| formula | space group | theory | magnetic moment [μB per atom] |
|---|---|---|---|
| Li3UO4 | P2/c | PBEsol+U | 0.12 |